Simulation summary

formula & symmetry & theory & orientationally averaged effective hole mass (harmonic average) [m₀] \\
\hline
BrRhTe & R3m, No. 160 & rVV10 & 0.910 \\